Calculated properties

| Crystal | Symmetry | Case | Functional | Remark | Result |
|---|---|---|---|---|---|
| Si(001)-2×1 with all other surface sites capped by H | - | band of the symmetric Si-H stretch of SiH2 bonded to Cl and Si (one mode per cell) at the reacting site after the step SiH2Cl2(g) → SiH2Cl* + Cl* (at the two atoms of one dimer (bare Si and bare Si)), slab model with a cell area of 2.4 nm² | rev-vdW-DF2 | not checked against measurements; the product may have lower forms | IR band intensity per simulation cell (electric field along the surface normal) 4.2 km/mol |
| gas-phase dissociation Ti(NEtMe)3⁻ → Ti(NEtMe)2⁻ + NEtMe | - | - | ωB97M-V//ωB97X-D3(BJ) | not checked against measurements; spin-contaminated | energy change on dissociation at 0 K 3.33 eV |
| MoSi<sub>2</sub>(110) surface step SiH<sub>2</sub>F(a) → SiHF(a) + H(a) (tetragonal phase, Mo/Si-terminated) | - | - | harmonic transition-state theory on r2SCAN+rVV10//rev-vdW-DF2 | the same calculation in rev-vdW-DF2 missed its lab check on barriers | log10 of the forward rate coefficient in s⁻¹ at 200 °C 10.0; log10 of the forward rate coefficient in s⁻¹ at 300 °C 10.6; log10 of the forward rate coefficient in s⁻¹ at 400 °C 11.0; log10 of the reverse rate constant in s⁻¹ at 300 °C, per site at unit coverages 8.6 |
| a-InGaZnO<sub>4</sub> cooled at a rate of 3 × 10¹² K/s | - | O atom (bonded to 2 In and 2 Zn; 3.65 Å from the defect) at interstitial H (charge +1; as a hydroxyl; nearest metals Zn at 2.5 Å, In at 2.6 Å, Ga at 2.9 Å, Zn at 2.9 Å and Zn at 3.1 Å) | r2SCAN meta-GGA | such values missed their lab check; a learned potential made the glass; includes a lasting rearrangement of the glass; the sign means little, as η is near 1 | ¹⁷O C_Q -2.48 MHz; asymmetry parameter η of the electric field gradient tensor 0.99 |
| reaction CCCC* → 2 C2* on Si-terminated MnP-type RhSi(011) (axes b < a < c) | - | - | optB88-vdW//rev-vdW-DF2 | the same calculation in rev-vdW-DF2 missed its lab check | activation barrier relative to the adsorbed reactant 2.27 eV |
| F-covered AlN(0001) (3 F per 4 topmost Al) | - | surface Al atom (bonded to 3 N and F; 1.8 Å below the adsorbate-free surface's top heavy atom) beside intact adsorbed HfCl4, adsorbate coverage of 1.00 per nm² | r2SCAN ΔSCF on r2SCAN+rVV10 geometries | its lab check passed, but had no case like this; the slab has an unscreened polarization field; a bond of the surface opens | final-state contribution to the Al 2p3/2 core-level shift relative to the substrate peak 0.28 eV |
| Sc replacing Al at the coincidence interface between Al<sub>3</sub>Sc(111) and Ru(0001) | - | one antisite atom per 0.87 nm², matched at 3:13 surface cells, rotated by 16.1°, Ru strained by 2.7% and 2.7% | r2SCAN meta-GGA | not checked against measurements; an idealized interface, with no sites tried inside the Ru | energy change on moving the solute from a substitutional site in bulk Al<sub>3</sub>Sc to the most stable segregation site -0.60 eV |
| one Y atom on suspended single-layer 1T-SnS<sub>2</sub> with a closest-spaced pair of V_S, one per face | - | - | HSE06+rVV10 on r2SCAN+rVV10 geometries | the same calculation in r2SCAN+rVV10 missed its lab check | E<sub>bind</sub> at the most favourable binding site, free-atom reference, positive when bound 7.75 eV; ΔE<sub>TS</sub> for atom permeation, referenced to the gas-phase atom -5.18 eV; energy at the most stable site relative to an adatom on the pristine sheet -1.90 eV; energy of the penetration transition state referenced to the adatom on the pristine sheet 0.67 eV |
| bcc Ta(110)/fcc Rh(111) interface | - | sequence from the lowest layer up, 9:11 near-coincidence of surface cells, strains within 0.3%, 5° rotation between one crystal's close-packed rows and the next's | PBEsol + Landauer transport | the same calculation in r2SCAN missed its lab check; an idealized interface | RA product 0.789 fΩ m²; electron reflection coefficient R (mean), bottom Ta side incidence 56.3 %; mean electron reflectivity seen from the upper Rh 64.9 %; Landauer conductance per unit area 0.7684 ×10¹⁵ S/m² |
| crystalline InF<sub>3</sub> | R-3c | etch reaction InF3(s) + 3 HBr(g) → InBr3(g) + 3 HF(g) | HSE06-D3(BJ)//r2SCAN+rVV10 | only r2SCAN+rVV10 has a lab check's verdict | overall reaction energy per atom removed 0.52 eV |
| α-quartz SiO<sub>2</sub>(0001) with 9.7 OH per nm², all in geminal Si(OH)2 pairs | - | etch step (*O)2SiF2 + HF(g) + HF(g) → (*O)SiF3 + *OH + HF(g) (HF breaking the Si-O back bond, with a second HF as the proton's relay), in-plane supercell area: 1.44 nm2 | r2SCAN+rVV10 | the saddle covers only a later part of the step | lower bound on the imaginary frequency of the transition state 57 cm⁻¹ |
| bare TiN(100) | - | RuO4 adsorbed on a full inhibitor layer of 1,2,4-triazole (bound by triazole → C2H2N3* + ½ H2; 5.6 per nm²), less one molecule per cell,, 1.78 nm² cell | rev-vdW-DF2//r2SCAN+rVV10 | not checked against measurements | molecular ΔE<sub>ads</sub> (negative for binding) -4.32 eV |
| a-Si<sub>3</sub>N<sub>4</sub> slab terminated by NH<sub>2</sub> (4.3 nm⁻²) and NH (4.3 nm⁻²) | - | reaction N-H* + HfCl4 → N-HfCl3* + HCl at a full inhibitor layer of 1,2,4-triazole (bound by triazole + NH2* → C2H2N3* + NH3; 3.4 per nm²), less one molecule per cell,, 1.16 nm² supercell, gas pressure 10 Pa | transition-state theory on r2SCAN+rVV10 | not checked against measurements; an unconfirmed saddle; its edge-sharing tetrahedra may be unusually reactive; one patch of a glass that a learned potential made; the slab has a lower form; with estimated vibrations | log10 of the net rate per site in s⁻¹ at 150 °C, for this reaction in the absence of competing ones -16.2; log10 of the net rate per site in s⁻¹ at 250 °C, for this reaction in the absence of competing ones -10.7; log10 of the net rate per site in s⁻¹ at 350 °C, for this reaction in the absence of competing ones -7.0 |
| SiOC(CF<sub>3</sub>)(CHC(CF<sub>3</sub>)(O)) surface species on Cu(111) | - | - | rev-vdW-DF2 | some starts fell apart, so it may be short-lived | shortest adsorbate-to-substrate O–Cu bond distance 2.10 Å; shortest adsorbate-to-substrate C–Cu bond distance 2.10 Å; shortest adsorbate-to-substrate Si–Cu bond distance 2.22 Å; r<sub>max</sub>(O–C), adsorbate-internal bonds 1.36 Å; maximum C-C bond length within the adsorbate 1.54 Å; d(O–Si) in the adsorbate 1.69 Å |
| the gas-phase dissociation CF3CHFCHF2 → CHF2CFCF3 + H | - | parent molecule: 1,1,1,2,3,3-hexafluoropropane | CCSD(T)//ωB97X-D3(BJ) | not checked against measurements | bond strength (BDE, 0 K) 4.36 eV |
| Hf<sub>2</sub>Zn | I4/mmm | - | RPBE + Boltzmann transport with electron-phonon scattering | the same calculation in r2SCAN missed its lab check on Hall coefficients for a constant mean free path | ordinary Hall coefficient R<sub>0</sub> at 295 K in a weak field parallel to a (negative for electron-like carriers) -3.17 ×10⁻¹⁰ m³/C; low-field ordinary Hall coeff. (295 K, B ∥ c, n-type negative) -2.60 ×10⁻¹⁰ m³/C; orientationally averaged weak-field ordinary Hall coefficient at 295 K -2.98 ×10⁻¹⁰ m³/C; Hall mobility μ<sub>H</sub> limited by electron-phonon scattering (T = 295 K, from orientationally averaged quantities) 9.0 cm²/(V s) |
| amorphous HfO<sub>2</sub> with 6.7×10¹⁴ OH/cm² | - | bis(cyclopentadienyl)dimethylhafnium adsorbed on a full inhibitor layer of trimethoxy(propyl)silane (bound by Si(nPr)(OMe)3 + H* → SiC5H13O2* + CH4O; 2.5 per nm²), 1.19 nm² periodic slab model | transition-state theory on rev-vdW-DF2//r2SCAN+rVV10 | not checked against measurements; one patch of a glass that a learned potential made; with estimated vibrations | base-10 logarithm of the rate constant for desorption of the intact molecule in s⁻¹ at 150 °C 11.9 |
| a-In–Ga–Zn–O with cation ratio In:Ga:Zn = 2:2:1 | - | O atom (bonded to 3 Ga; 2.68 Å from the defect) at interstitial H (charge -1; as H on metal; nearest metals Ga at 1.8 Å, In at 2.0 Å, In at 2.7 Å, In at 3.0 Å and Ga at 3.0 Å) | r2SCAN meta-GGA | not checked against measurements; a learned potential made the glass; usually not the lowest form at this charge; without the cell's charged background, about 0.2 eV higher per unit of positive charge; with the core hole its sign may differ | initial-state O 1s core-level binding energy shift relative to the O average in the defect-free film 0.01 eV; initial-state O 1s core-level shift (CLS) from the same atom's binding energy in the pristine structure -0.03 eV |
| metathesis reaction GaF<sub>3</sub> + SiH<sub>2</sub>Cl<sub>2</sub> → GaHF<sub>2</sub> + SiHCl<sub>2</sub>F in the gas phase | - | - | transition-state theory with Eckart tunneling on PBE0-D3(BJ)//ωB97X-D3(BJ) | not checked against measurements | log₁₀[k<sub>∞</sub>(100 °C)/(cm³ molec⁻¹ s⁻¹)] -15.1; log₁₀[k<sub>∞</sub>(200 °C)/(cm³ molec⁻¹ s⁻¹)] -14.9; log₁₀[k<sub>∞</sub>(300 °C)/(cm³ molec⁻¹ s⁻¹)] -14.8; log₁₀[k<sub>∞</sub>(400 °C)/(cm³ molec⁻¹ s⁻¹)] -14.7 |
| gas-phase EI fragmentation pathway HfCl<sub>3</sub>(NiPr<sub>2</sub>) + e⁻ → HfCl<sub>2</sub>(NiPr<sub>2</sub>) + Cl⁺ + 2e⁻ | - | - | r2SCAN-D4//ωB97X-D3(BJ) | not checked against measurements | thermochemical threshold E<sub>th</sub>(0 K) 18.41 eV |
| reaction Co(tmeda)(C2H4)Cl* → Co(tmeda)Cl* + C2H4* on Al/Co-terminated CoAl(110) | - | tmeda: tetramethylethylenediamine | r2SCAN+rVV10//rev-vdW-DF2 | this method puts whole depositions too far uphill; the energy of spin polarization is rev-vdW-DF2's; a pose with a barely broken bond is lower; the slab's lower magnetic state isn't used | reaction energy at infinite separation of the adsorbed species -0.78 eV |
| C on the O site near the a-SiO<sub>2</sub>/a-InGaZnO<sub>4</sub> heterointerface (interface model 2) | - | distance from interface 1 into the amorphous InGaZnO<sub>4</sub>: 6.6 Å | TASK | one site in one model; the glass itself may hold the carrier; includes a wider rearrangement of the stack; an unsure charge correction; the same calculation in HSE06 missed its lab check | defect level (+4/-2) above E<sub>V</sub> of a-InGaZnO<sub>4</sub> 1.70 eV |
| SiF<sub>2</sub>I(ads) → SiFI(ads) + F(ads) on Si-terminated TaSi<sub>2</sub>(10-12) | - | - | r2SCAN+rVV10//rev-vdW-DF2 | not checked against measurements | reaction energy at infinite separation of the adsorbed species 0.50 eV |
| the gas-phase reaction SiCl3OCH(CH2N(CH3)2)(CH3) → CH3CHCHN(CH3)CH3 + SiCl3OH | - | - | transition-state theory on PBE0-D3(BJ) with Lindemann falloff | the same calculation in ωB97M-V missed its lab check on main-group rates | base-10 logarithm of the reaction rate constant in s⁻¹ at 300 °C in N<sub>2</sub> at 100 Pa -6.1 |